Calculated properties

r2SCAN on HSE06 geometries predicts that an O$_\text{i}$ center in cassiterite (O$_{2}$Sn) (charge +1, spin 1/2, about C1 symmetry, nucleus: Sn with 6 O at 2.04 to 2.09 Å, 3.41 Å from the atom with the most spin) (remark: the isotropic part lacks core polarization) has an isotropic ¹¹⁹Sn hyperfine coupling a of -5.16 MHz and an axial ¹¹⁹Sn hyperfine coupling b (A∥ = a + 2b) of -0.74 MHz.